Simulation summary

Nb_1 on monolayer MoS₂; transition-state theory on PBEsol with r2SCAN+rVV10's prefactor (remark: the same calculation in r2SCAN+rVV10 missed its lab check on barriers); k_hop per path along the easiest direction (T = 25 °C): 0.021 s⁻¹; k_hop per path along the easiest direction (T = 100 °C): 17 s⁻¹; k_hop per path along the easiest direction (T = 250 °C): 35000 s⁻¹; k_hop per path along the easiest direction (T = 400 °C): 2.5e+06 s⁻¹
lone Pt ad-atom on Ir(111); transition-state theory on PBEsol with r2SCAN+rVV10's prefactor (remark: the same calculation in r2SCAN+rVV10 missed its lab check on barriers); k_hop per path along the easiest direction (T = 25 °C): 4.5e+07 s⁻¹; k_hop per path along the easiest direction (T = 100 °C): 3.7e+08 s⁻¹; k_hop per path along the easiest direction (T = 250 °C): 4.1e+09 s⁻¹; k_hop per path along the easiest direction (T = 400 °C): 1.6e+10 s⁻¹
single Mo adatom on Cu(100) with 0.25 ML Pt substituted into the top layer; transition-state theory on RPBE with r2SCAN+rVV10's prefactor (remark: not checked against measurements; functionals disagree on its spin; the added element's arrangement is assumed); k_hop per path along the easiest direction (T = 25 °C): 69 s⁻¹; k_hop per path along the easiest direction (T = 100 °C): 9400 s⁻¹; k_hop per path along the easiest direction (T = 250 °C): 2.6e+06 s⁻¹; k_hop per path along the easiest direction (T = 400 °C): 5.7e+07 s⁻¹
Cu/Mo(110) (single adatom, 3% biaxial compression); transition-state theory on r2SCAN+rVV10 (remark: not checked against measurements); k_hop per path along the easiest direction (T = 25 °C): 7.6e+07 s⁻¹; k_hop per path along the easiest direction (T = 100 °C): 5.3e+08 s⁻¹; k_hop per path along the easiest direction (T = 250 °C): 4.8e+09 s⁻¹; k_hop per path along the easiest direction (T = 400 °C): 1.6e+10 s⁻¹
Cu/TiN(111) (single adatom, 1 ML NH adsorbed at next-layer N sites); transition-state theory on rev-vdW-DF2 (remark: the same calculation in r2SCAN+rVV10 missed its lab check on barriers; an idealized termination; the prefactor is assumed, and may be tenfold off); k_hop per path along the easiest direction (T = 25 °C): 120 s⁻¹; k_hop per path along the easiest direction (T = 100 °C): 21000 s⁻¹; k_hop per path along the easiest direction (T = 250 °C): 8.5e+06 s⁻¹; k_hop per path along the easiest direction (T = 400 °C): 2.5e+08 s⁻¹
single Cu adatom on Co(0001) with 0.25 ML Ir substituted into the top layer; transition-state theory on RPBE (remark: not checked against measurements; the added element's arrangement is assumed); k_hop per path along the easiest direction (T = 25 °C): 6.7e+10 s⁻¹
adsorbed Mo monomer on C-modified Ru(0001) (¼ ML C); transition-state theory on RPBE (remark: not checked against measurements; the added element's arrangement is assumed; the prefactor is assumed, and may be tenfold off); k_hop per path along the easiest direction (T = 25 °C): 7700 s⁻¹; k_hop per path along the easiest direction (T = 100 °C): 590000 s⁻¹; k_hop per path along the easiest direction (T = 250 °C): 9.1e+07 s⁻¹; k_hop per path along the easiest direction (T = 400 °C): 1.6e+09 s⁻¹
single adsorbed W atom on W(110) surface-alloyed with Zn to 25% of the top layer; transition-state theory on PBEsol with r2SCAN+rVV10's prefactor (remark: not checked against measurements; the added element's arrangement is assumed); k_hop per path along the easiest direction (T = 25 °C): 1.1e-19 s⁻¹; k_hop per path along the easiest direction (T = 100 °C): 2.1e-13 s⁻¹; k_hop per path along the easiest direction (T = 250 °C): 3.2e-06 s⁻¹; k_hop per path along the easiest direction (T = 400 °C): 0.030 s⁻¹
Cu/Rh(111) (single adatom, 3% biaxial compression); transition-state theory on PBEsol (remark: not checked against measurements; only a scale, as the barrier is under 3 kT); k_hop per path along the easiest direction (T = 250 °C): 1.7e+11 s⁻¹; k_hop per path along the easiest direction (T = 400 °C): 2.9e+11 s⁻¹
a single Cu adatom on Ta(110) under 3% of biaxial compression; transition-state theory on PBEsol with r2SCAN+rVV10's prefactor (remark: not checked against measurements); k_hop per path along the easiest direction (T = 25 °C): 6.5e+06 s⁻¹; k_hop per path along the easiest direction (T = 100 °C): 7.6e+07 s⁻¹; k_hop per path along the easiest direction (T = 250 °C): 1.2e+09 s⁻¹; k_hop per path along the easiest direction (T = 400 °C): 5.9e+09 s⁻¹
lone F ad-atom on Ag(111); transition-state theory on r2SCAN+rVV10 (remark: this method missed its lab check on barriers); k_hop per path along the easiest direction (T = 25 °C): 2.1e+10 s⁻¹; k_hop per path along the easiest direction (T = 100 °C): 5.8e+10 s⁻¹
single Cu adatom on bare wurtzite ZnO(10-10); transition-state theory on rev-vdW-DF2 with r2SCAN+rVV10's prefactor (remark: the same calculation in r2SCAN+rVV10 missed its lab check on barriers); k_hop per path along the easiest direction (T = 25 °C): 9.3e+07 s⁻¹; k_hop per path along the easiest direction (T = 100 °C): 7.7e+08 s⁻¹; k_hop per path along the easiest direction (T = 250 °C): 8.6e+09 s⁻¹; k_hop per path along the easiest direction (T = 400 °C): 3.3e+10 s⁻¹
lone Ir adatom on Cl/Si(111) with every first-layer Si atom bearing one Cl; transition-state theory on rev-vdW-DF2 with r2SCAN+rVV10's prefactor (remark: the same calculation in r2SCAN+rVV10 missed its lab check on barriers; it lies within the top layers, so is no ordinary adatom; the saddle lies beneath the surface); k_hop per path along the easiest direction (T = 25 °C): 5.5e+06 s⁻¹; k_hop per path along the easiest direction (T = 100 °C): 7.3e+07 s⁻¹; k_hop per path along the easiest direction (T = 250 °C): 1.4e+09 s⁻¹; k_hop per path along the easiest direction (T = 400 °C): 7.2e+09 s⁻¹